{"compound": "HfO2/SiO2 (both amorphous) between (001)-oriented TiN electrodes with O added at an areal density of 1.7 nm⁻²", "system": "Ti atom (bonded to 1 O at 2.02 Å and 4 N at 2.04 to 2.17 Å; 2.2 Å from the defect's centre; in the electrode's outer plane against the amorphous HfO2) at an N vacancy (in the electrode's outer plane against the amorphous HfO2) in a stack", "method": "PBEsol ΔSCF on r²SCAN geometries", "remark": "atoms' shifts narrowly missed their lab check; one small model of the interface; the stack has a lower, rebuilt form", "core-level Ti 2p binding-energy shift (relative to the same atom without the defect) [eV]": -0.30, "initial-state part of the Ti 2p shift (relative to the same atom without the defect) [eV]": -0.30, "final-state (screening) part of the Ti 2p shift (relative to the same atom without the defect) [eV]": 0.00}
{"compound": "bare a-Al2O3", "system": "etch step CH3F(g) → CH3 (on 1 O) + F (on 1 Al), with the surface's O-Al and O-Al formed, and O-Al parted (CH3F breaking its C-F bond), in-plane cell area of 1.11 nm²", "method": "rev-vdW-DF2//r²SCAN+rVV10", "remark": "not checked against measurements; one patch of a glass that a learned potential made", "activation barrier (from the adsorbed state) [eV]": 0.94, "transition-state energy (relative to the separated reactants) [eV]": 0.12, "reverse barrier [eV]": 2.15}
{"compound": "gaseous SnMe3(iPr)", "system": "name: isopropyltrimethyltin", "method": "binary-encounter-Bethe (BEB) theory on G0W0 levels//ωB97X-D3(BJ)", "remark": "not checked against measurements", "electron energy at the peak of the ionization cross section [eV]": 68}
{"compound": "host oxygen atom close to the HfO2/Si(001) interface", "system": "0.0 Å into the Si from interface 1, the upper (001) face of Si against HfO2, total charge +1, reaction: H in a bond of the channel → H on the interface's O", "method": "hybrid DFT (HSE06)", "remark": "one path at one site in one model; an end point may not be fully relaxed; the products have a lower arrangement; not checked against measurements", "reverse barrier [eV]": 0.81}
{"compound": "Cr at the Σ11 (113)[1-10] symmetric tilt grain boundary in fcc Ir", "system": "one solute atom per 0.86 nm²", "method": "RPBE", "remark": "only its sign in r2SCAN was checked against measurements", "Rice-Wang change in the work of separation per solute atom (negative if embrittling) (solute at its most stable site on either fracture surface) [eV]": -0.10}
{"compound": "a-InGaZnO (In:Ga:Zn = 2:3:1)", "system": "Ga atom (neighbours O at 1.88, 1.91 and 1.91 Å; nearest metal Zn at 2.66 Å; 3.56 Å from the defect) with the most spin in its sphere at an O vacancy holding one H (charge 0; as H on metal; the missing O was bonded to 1 In, 2 Ga and 1 Zn; nearest metals Ga at 1.8 Å, Ga at 2.2 Å, In at 2.4 Å, Zn at 2.9 Å and Ga at 3.6 Å)", "method": "LAK on r²SCAN geometries", "remark": "not checked against measurements; a learned potential made the glass; it may ionize in a larger cell; the isotropic part lacks core polarization; this form is never the stable one in HSE06", "isotropic ⁶⁹Ga hyperfine coupling [MHz]": 3082, "principal ⁶⁹Ga hyperfine value (smallest in size) [MHz]": 3025, "principal ⁶⁹Ga hyperfine value (middle in size) [MHz]": 3026, "principal ⁶⁹Ga hyperfine value (largest in size) [MHz]": 3196}
{"compound": "substitutional W on the Cu site at the coincidence-site interface of Al-terminated θ-CuAl2(001) and Ta-terminated WC-structured TaN(0001)", "system": "1.08 nm² of interface per solute atom, surface cell ratio 3:15, relative rotation 15°, residual TaN strain 0.1% / -3.7%", "method": "DFT (r2SCAN)", "remark": "not checked against measurements; an idealized interface, with no sites tried inside the TaN; may depend strongly on the coverage; the host has moments that may be an artifact; the conductor would break within itself first; the fracture surfaces are metastable", "free-surface segregation energy from a substitutional site in bulk CuAl2 (negative if bound) (solute on the CuAl2 fracture surface) [eV]": -2.00}
{"compound": "CH3CH2I* decomposition to CH3CHI* and H* on the (111) face of rhodium carrying 1.9 acetylacetonate groups per square nanometer", "system": "1.57 nm² cell, acac: acetylacetonate", "method": "harmonic transition-state theory on RPBE//rev-vdW-DF2", "log10 of the backward rate constant in s⁻¹ (300 °C, per site at unit coverages)": 6.2}